| crystal | symmetry | case | theory | remark | result |
|---|---|---|---|---|---|
| amorphous In-Ga-Zn oxide (In:Ga:Zn = 1:1:4) | - | In atom (with a share of the trapped electrons; neighbours O at 2.14 and 2.20 Å; nearest metal Zn at 2.62 Å; 3.81 Å from the defect) at an O vacancy holding one H (charge -1; as H on metal; the missing O was bonded to 1 Ga and 2 Zn; nearest metals Ga at 1.9 Å, Zn at 2.0 Å, Zn at 2.5 Å, Zn at 3.5 Å and Zn at 3.6 Å) | DFT (r2SCAN) | not checked against measurements; a learned potential made the glass; metals trap two of the electrons, and in HSE06 such forms are almost never as stable as charge +1; includes a lasting rearrangement of the glass; without the cell's charged background, about 0.2 eV higher per unit of positive charge; with the core hole its sign may differ | initial-state In 1s binding energy relative to the average for indium in the defect-free film 0.57 eV; In 1s binding energy shift in the initial-state approximation, relative to the same atom without the defect 0.55 eV |
| gas-phase dissociative ionization e⁻ + TiMeF3 → TiF3⁺ + CH3 + 2 e⁻ | - | - | ωB97M-V//ωB97X-D3(BJ) | not checked against measurements | thermodynamic threshold energy at 0 K 11.85 eV |
| O interstitial in amorphous In-Ga-Zn-O (In:Ga:Zn = 10:1:1) | - | at a site where it rests at charge 0 as a peroxide ion, with O bonded to In at 2.24 Å, Ga at 2.26 Å, In at 2.27 Å, and O bonded to In at 2.14 Å, In at 2.29 Å | HISS | a learned potential made the glass; not checked against measurements, and a related check on crystals missed; one site in one model | E_CBM - E(0/2−) 1.00 eV; E(0/2−) - E_VBM 1.94 eV |
| gaseous IrI2 | - | name: iridium diiodide | ωB97M-V//ωB97X-D3(BJ) | not checked against measurements; a ground state's spin is unsure | adiabatic IE 9.14 eV |
| regular silicon-silicon bond near the interface of SiO2 on Si(001) | - | 1.6 Å into the Si from interface 2, at a site bonded to 1 O + 3 Si | TASK | one site in one model; shallow levels aren't counted | equilibrium charge state for any Fermi level position in the Si gap 0.00 e |
| CH2CC on Mo(110) | - | - | r2SCAN+rVV10//rev-vdW-DF2 | the same calculation in rev-vdW-DF2 missed its lab check | formation energy (reference species: CH4(g), H2(g)) 2.62 eV |
| gas-phase ion-pair dissociation e⁻ + Si(O)H → SiH⁺ + O⁻ + e⁻ | - | - | ωB97M-V//ωB97X-D3(BJ) | not checked against measurements | thermodynamic threshold energy at 0 K 12.23 eV |
| bare tungsten(110) | - | reaction C5H13O2Si* + H2O → C5H14O3Si + H* at a full inhibitor layer of trimethoxy(propyl)silane (bound by Si(nPr)(OMe)3 → SiC5H13O2* + CH2O* + ½ H2; 2.0 per nm²), 1.48 nm² cell | rev-vdW-DF2//r2SCAN+rVV10 | r2SCAN+rVV10 missed its lab check on layers' densities and losses; a lower path may exist; other bonds change too; the reference surface relaxed to a lower form | activation barrier relative to the adsorbed state 1.20 eV; TS energy relative to separated reactants 0.90 eV |
| HfZrO4 | Pc | vacancy of O next to a vacancy of Zr, an ordered alloy, in its lowest form at each charge | hybrid DFT (HSE06) | not checked against measurements | lowest eigenvalue of the elastic dipole tensor in charge state -4, with the Fermi level at the VBM (positive for lattice expansion) 2.3 eV; middle of the three eigenvalues of the elastic dipole P, charge state q = -4, Fermi level pinned at the VBM, P > 0 for expansion 17.5 eV; maximum eigenvalue of the elastic dipole tensor Pij for q = -4 and EF = E_VBM (positive = expansive) 18.7 eV |
| amorphous Ga2O3 | - | O atom (bonded to 3 Ga; 3.04 Å from the defect) at interstitial H (charge -1; as a hydroxyl; nearest metals Ga at 2.6 Å, Ga at 2.6 Å, Ga at 2.8 Å, Ga at 2.9 Å and Ga at 3.1 Å) | LAK on r2SCAN geometries | such values missed their lab check; a learned potential made the glass; metals trap two of the electrons, and in HSE06 such forms are almost never as stable as charge +1; includes a lasting rearrangement of the glass; the sign means little, as η is near 1 | ¹⁷O quadrupolar coupling constant C_Q 4.94 MHz |
| amorphous SiO2 surface model (OH coverage = 4.1 nm⁻²) | - | band of the rock of SiH3 bonded to O (2 modes per cell) at the reacting site before the step O-H* + O-SiH3* → (O)2SiH2* + H2 (earlier: SiH3(NiPr2) binds at O-H and loses NiPr2 as HNiPr2), 1.5 nm² cell | DFT (PBEsol) | not checked against measurements; one small patch, and a learned potential made the glass; less sure, as it couples to atoms that were held; rough, from few k-points | IR band intensity per simulation cell (sum over both field directions parallel to the surface) 120 km/mol |
| wurtzite GaN | P63mc | interstitial Fe, in the growth that favours it most, with chemical potentials relative to the elements of -0.09 eV for Fe | r2SCAN with HSE06 band edges | a lower state may be missing; not checked against measurements | formation energy at the VBM for charge state +2 1.61 eV; formation energy at the VBM for charge state +1 3.35 eV; formation energy at the VBM for charge state 0 6.32 eV; formation energy at the VBM for charge state -1 10.53 eV; formation energy for EF in the middle of the band gap 4.82 eV |
| gaseous RhH(PF3)3 | - | name: hydridotris(trifluorophosphine)rhodium | binary-encounter-Bethe (BEB) theory on Hartree-Fock orbitals with an ωB97M-V threshold | not checked against measurements; Hartree-Fock's electronic state may differ from DFT's | total EI cross section (70 eV) 18.5 Å²; total EI cross section (100 eV) 19.7 Å²; total EI cross section (200 eV) 17.9 Å²; total EI cross section (500 eV) 11.8 Å²; total EI cross section (1000 eV) 7.46 Å² |
| ZrO2:Nd (Pca2₁, 6.25% cation-site substitution, 1.56% of O sites vacant for charge balance) | - | (111) film at 0% biaxial strain, one quasi-random Zr30Nd2O63 cell, single domain, axis 1 the long one and 3 along the polarization as counted from fluorite | DFT (LDA) | not checked against measurements | elastic constant C44 80 GPa; elastic constant C55 80 GPa; elastic constant C66 111 GPa |
| dimer-reconstructed Si(100)-(2×1) surface with each dimer atom capped by one H | - | etch step (*Si)2(*SiH)SiF + F2(g) → (*Si)2SiF2 + *SiHF (F2 breaking the Si-Si dimer bond), 1.18 nm² cell | RPBE//r2SCAN+rVV10 | not checked against measurements | reaction energy from the separated reactants to the product -7.16 eV; reaction energy ΔE = E(product) − E(separated reactants), most favorable site found -7.16 eV |
| hydroxylated monoclinic ZrO2(-111) with 4.5 bridging OH nm⁻² | - | tetrakis(dimethylamido)hafnium adsorbed on a full inhibitor layer of butanethiol (bound by BuSH + OH* → C4H9S* + H2O; 3.0 per nm²), 1.33 nm² cell | ωB97M-V//r2SCAN+rVV10 | not checked against measurements | adsorption energy for molecular (undissociated) adsorption, negative if favorable -1.17 eV |
| V_O near the a-Al2O3/a-InGa3Zn2O8 interface | - | 0.8 Å into the amorphous InGa3Zn2O8 from interface 2, total charge 0, reaction: the O vacancy + H2 → 2 H on its cations | HISS + transition-state theory with a kT/h prefactor | one path at one site in one model; not checked against measurements | log10 of the reverse-reaction rate per second with zero-point vibrational energy correction, 125 °C -7.0; log10 of the reverse-reaction rate per second with zero-point vibrational energy correction, 400 °C 1.4 |
| gaseous ReI | - | name: rhenium monoiodide | PBE0-D3(BJ)//ωB97X-D3(BJ) | not checked against measurements; a ground state's spin is unsure | vertical ionisation energy (VIE) 7.57 eV; adiabatic IE 7.43 eV; adiabatic electron affinity (AEA) 1.75 eV |
| Ag substituting for W in free-standing monolayer 2H-WSe2 | - | - | hybrid DFT (HSE06) | such values missed their lab check | E(+/0) - E_VBM 0.27 eV; E_CBM - E(+/0) 1.81 eV; (+1/0) charge transition level relative to the vacuum level -5.21 eV; E(0/−) - E_VBM 1.21 eV; E_CBM - E(0/−) 0.86 eV; (0/-1) charge transition level relative to the vacuum level -4.26 eV |
| gaseous RuF2(NH2) | - | name: amidodifluororuthenium | ωB97M-V without VV10//ωB97X-D3(BJ) | not checked against measurements; a ground state's spin is unsure | isotropic static electronic polarizability 6.70 Å^3 |
| protonolysis channel of the gas-phase NbCl5 + (CH3)3CNH2 reaction leading to Nb((CH3)3CNH)Cl4 + HCl | - | - | ωB97X-D3(BJ) | - | length of the newly formed Nb–N bond in the first product 1.88 Å; Mayer bond order (MBO) of the newly formed Nb–N bond in the first product 1.30; Nb Hirshfeld charge (first product) 0.77 e; length of the newly formed H–Cl bond in the second product 1.28 Å; Mayer bond order of the second product's new hydrogen–chlorine bond 0.99 |
| aqueous cleavage of the B-O bond of B(OH)2-OPO(OH)2 (a cluster model of borophosphosilicate glass) by HF | - | 3 further explicit waters, etchant at 1 mol/L, associative path | ωB97M-V/SMD//B3LYP-D4 | this method missed its lab check | ΔE‡_elec(gas) contribution to ΔG‡ (25 °C) 45.6 kJ/mol; solvation contribution to the Gibbs free energy of activation (implicit solvent, 25 °C) -17.8 kJ/mol; ZPE part of the Gibbs barrier (25 °C) -1.3 kJ/mol; finite-temperature enthalpy correction to the Gibbs free energy barrier (without ZPVE) at 25 °C -3.6 kJ/mol; −TΔS‡ at 25 °C 8.0 kJ/mol |
| gaseous RuO2H2 | - | name: dihydridodioxoruthenium | ωB97X-D3(BJ) | - | E_ZPE 0.591 eV; lowest harmonic vibrational frequency 286 cm⁻¹; highest harmonic frequency ω_max 2257 cm⁻¹ |
| TiO2 in the α-PbO2 structure with 1 Ti replaced by Zr in a cell of 8 formula units | - | stress-free | DFT (LDA) | the same calculation in r2SCAN+rVV10 missed its lab check; these methods wrongly put other TiO2 phases below rutile; the α-PbO2-type cell's phonons weren't tested | E − E_rutile -49.3 meV per formula unit |